Simulation summary

## TiMoAlN (space group P3̄m1), neutral titanium-on-molybdenum antisite defect, 32-site supercell
SG4 results
D(E) averaged from about 0.4 eV below to about 0.4 eV above E_F: 0.534 states/eV per atom

## linzhiite (FeSi₂), platinum substituting for silicon, 6.25% Pt doping
PBEsol results
D(E) averaged from about 0.4 eV below to about 0.4 eV above E_F: 0.386 states/eV per atom

## YSc₂Zn (space group P4/mmm), neutral yttrium-on-zinc antisite defect, 32-site supercell
PBEsol results
D(E) averaged from about 0.4 eV below to about 0.4 eV above E_F: 1.304 states/eV per atom

## Ag₂Cu₃In (space group P3m1), nickel substituting for silver (site 3 of 4), 1-in-16 replacement
HSE06 results
D(E) averaged from about 0.4 eV below to about 0.4 eV above E_F: 0.259 states/eV per atom

## Y₆Al₂O (space group Fm3̄m), germanium substituting for aluminum, 12.5% Ge doping
TM results
D(E) averaged from about 0.4 eV below to about 0.4 eV above E_F: 0.911 states/eV per atom

## SnPt3Te8 (space group P-3m1)
SG4 results
D(E) averaged from about 0.4 eV below to about 0.4 eV above E_F: 0.336 states/eV per atom
energy relative to the composition-weighted average of PtTe₂ and SnTe₂ in their P3̄m1 forms: -2.069 meV per atom

## Pt₂S₂SeTe (space group P3m1)
r2SCAN+D3(BJ) results
D(E) averaged from about 0.4 eV below to about 0.4 eV above E_F: 0.210 states/eV per atom

## Nb₅W (space group Cmmm), neutral niobium vacancy (next to 4 Nb and 4 W), 24-site supercell
PBEsol results
D(E) averaged from about 0.4 eV below to about 0.4 eV above E_F: 1.159 states/eV per atom

## CuAl2-type Ta₂Ni, magnesium substituting for tantalum, 1-in-16 replacement
PBEsol results
D(E) averaged from about 0.4 eV below to about 0.4 eV above E_F: 0.905 states/eV per atom

## TaNb3As2P2 (space group C2), S substituting for As (site 2 of 2), 1 in 8
r²SCAN results
D(E) averaged from about 0.4 eV below to about 0.4 eV above E_F: 0.258 states/eV per atom

## 1T-TiTe₂ (space group P3̄m1), vanadium substituting for titanium, 1-in-9 replacement
mBEEF results
D(E) averaged from about 0.4 eV below to about 0.4 eV above E_F: 0.421 states/eV per atom
near-E_F spin polarization: 20.73 %
total spin moment m_s of the cell: 2.312 μB
highest spin moment of any atom: 2.134 μB

## 4Hb-TaS₂ (space group P6₃/mmc)
HISS results
D(E) averaged from about 0.4 eV below to about 0.4 eV above E_F: 0.422 states/eV per atom

## B11 TiAg, zirconium substituting for titanium, 1-in-16 replacement
r2SCAN-L results
D(E) averaged from about 0.4 eV below to about 0.4 eV above E_F: 0.583 states/eV per atom

## K₃NiO₂ (space group P4₂/mnm), neutral potassium vacancy (12-fold site), 24-site supercell
PBEsol results
D(E) averaged from about 0.4 eV below to about 0.4 eV above E_F: 0.485 states/eV per atom
near-E_F spin polarization: -99.62 %
total spin moment m_s of the cell: 5 μB
highest spin moment of any atom: 0.936 μB

## Ir₂CuZn₅ (space group I4/mmm), ruthenium substituting for iridium, 1-in-8 replacement
HSE06 results
D(E) averaged from about 0.4 eV below to about 0.4 eV above E_F: 0.266 states/eV per atom

## Hf₃NbV₈ (space group Cm), neutral hafnium vacancy (next to 3 Hf, 1 Nb and 12 V), 36-site supercell
r2SCAN+rVV10+SOC results
D(E) averaged from about 0.4 eV below to about 0.4 eV above E_F: 1.395 states/eV per atom